Calculated properties

Q: What does r2SCAN give for La2Pt3ZnSn4 (space group P-4m2)?
A: The N(EF) including spin-orbit coupling is 0.37 per eV per atom.

Q: What does r2SCAN give for Ge4La3Pt2Zn2 (space group Immm)?
A: The N(EF) including spin-orbit coupling is 0.36 per eV per atom.